Simulation summary

IrBaLiF6 in F-43m
functional: r2SCAN
remark: with a line 98% as strong at 198 cm⁻¹
phonon frequency ω of the strongest Raman-active mode with ω > 50 cm⁻¹: 581 cm^-1

GaAl3As4 in P-43m
functional: r2SCAN
phonon frequency ω of the strongest Raman-active mode with ω > 50 cm⁻¹: 243 cm^-1
scattering efficiency S of the strongest band at Raman shifts above 50 cm⁻¹: 628.2 10⁻⁹ per cm and steradian
differential Raman cross-section per unit volume summed over all non-LO lines above 50 cm⁻¹: 1606.6 10⁻⁹ per cm and steradian
fraction of the total integrated Raman intensity in the strongest peak: 39 %
maximum phonon frequency ω_max at the Gamma point (no NAC): 380 cm^-1

BaC2 in Cmce
functional: r2SCAN
remark: with a line 84% as strong at 174 cm⁻¹
phonon frequency ω of the strongest Raman-active mode with ω > 50 cm⁻¹: 1890 cm^-1

MgKBr3 in R-3
functional: r2SCAN+rVV10
phonon frequency ω of the strongest Raman-active mode with ω > 50 cm⁻¹: 154 cm^-1
scattering efficiency S of the strongest band at Raman shifts above 50 cm⁻¹: 18.0 10⁻⁹ per cm and steradian
differential Raman cross-section per unit volume summed over all non-LO lines above 50 cm⁻¹: 43.0 10⁻⁹ per cm and steradian
fraction of the total integrated Raman intensity in the strongest peak: 42 %
maximum phonon frequency ω_max at the Gamma point (no NAC): 270 cm^-1